Compound; Symmetry; System; Theory; Remark; Result
MgGeP2O8; C2/m, No. 12; neutral H in an interstitial position, 48-atom cell; PBEsol; doubtful; calculated largest Eg near the Fermi energy 3.053 eV
Si4C3Ge; Pmn2_1, No. 31; substitutional B on the C site (site 1 of 3), 1 in 12; LDA; doubtful: it includes the strain energy of another functional's geometry; substitution energy -0.10 eV
Pt5Cu6; P1, No. 1; -; r²SCAN; -; "a 4.574 Å; unit-cell edge length b 5.978 Å; lattice parameter c 6.022 Å"
(010)-oriented Bi3SeS3 surface; P2_1/m, No. 11; 9.6 Å film; PBEsol; -; D(E) averaged from about 0.2 eV below to about 0.2 eV above EF 0.176 states/eV per atom
In3GaTe2Se2; R3m, No. 160; neutral Se antisite on the Te site (site 1 of 2), 32-atom cell; rVV10; -; calculated E_LUMO − E_HOMO 0.135 eV
CuAsO4; I-4, No. 82; neutral Cu antisite on the As site, 24-atom cell; PBEsol+DMFT; -; "maximum long-time d-shell magnetic moment in the paramagnetic phase 0.271 μB; largest unscreened (instantaneous) d-shell local moment 0.982 μB"
MnPd5As; P4/mmm, No. 123; neutral Mn self-interstitial, 28-atom cell; HSE06; -; "D(E) averaged from about 0.4 eV below to about 0.4 eV above EF 0.214 states/eV per atom; DOS spin polarization near EF 28.78 %; total spin magnetic moment of the cell 24.16 μB; largest on-site spin moment 4.524 μB"
Nb4VSi3; C2/c, No. 15; -; r²SCAN; -; D(E) averaged from about 0.4 eV below to about 0.4 eV above EF 0.566 states/eV per atom
CoPt; -; thin film exposing the (001) face, about 7 Å thick, with Rh for the outermost Pt; optPBE-vdW; -; calculated band gap 0.00 eV
Ti6AlCdP; P-62c, No. 190; -; r²SCAN; -; ΔEf -0.46 eV atom⁻¹
Ta11Nb; Cmmm; (010) surface, 20.9 Å film; r²SCAN; -; E_surf 2.59 J/m^2
InSiTe3; P-31m, No. 162; substitutional Sn on the In site, 1 in 6; BEEF-vdW; -; substitution energy 0.32 eV
Cd5HgS2Se4; P3, No. 143; -; HSE06; -; "calculated largest Eg near the Fermi energy 1.372 eV; calculated E_LUMO − E_HOMO 1.372 eV"
PdAg3; P63/mmc; Pt substituting for Ag, 1 in 18; r²SCAN; -; substitution energy 0.18 eV
SrW4O12; Im-3m, No. 229; neutral W self-interstitial, 34-atom cell; vdW-DF2; doubtful: the cell's symmetry or starting geometry may have kept it from a lower structure; D(E) averaged from about 0.4 eV below to about 0.4 eV above EF 0.334 states/eV per atom
VW2MoSi8; P4/mmm; Ge substituting for Si (next to 5 Si, 4 V and 1 W), 1 in 32; HSE06; -; D(E) averaged from about 0.4 eV below to about 0.4 eV above EF 0.178 states/eV per atom
(010)-oriented Cu2AsSe2S surface; Cmc2_1, No. 36; 3.7 Å film; r2SCAN+rVV10; doubtful; D(E) averaged from about 0.2 eV below to about 0.2 eV above EF 0.471 states/eV per atom
t-LaVO4; -; substitutional Na on the vanadium site, 1 in 6; HSE06; -; "mean distance between the dopant and its 4 nearest neighbours 2.261 Å; relative change in volume per atom 2.576 %"
TiV5Cr2; I4/mmm, No. 139; -; HISS; -; average volume per atom 12.8 Å^3/atom
(11-20)-oriented GaAlAsSb surface; R3m, No. 160; 8.4 Å film; r²SCAN; -; ionization potential (IP) 5.14 eV
Ca2AgAl7; P4mm; neutral Al vacancy (site 4 of 5), 40-atom cell; LDA; -; D(E) averaged from about 0.4 eV below to about 0.4 eV above EF 0.311 states/eV per atom
(100)-oriented Y3Ge2 surface; P4/mbm, No. 127; 11.3 Å film; HISS; -; D(E) averaged from about 0.2 eV below to about 0.2 eV above EF 0.698 states/eV per atom
(11-20)-oriented Mg4PtPdGe2 surface; P-6m2, No. 187; 10.9 Å film; PBEsol; -; E_surf 0.99 J/m^2
(110)-oriented Cs2Sb surface; Pnma, No. 62; 8.8 Å film; r²SCAN; -; ionization potential (IP) 1.33 eV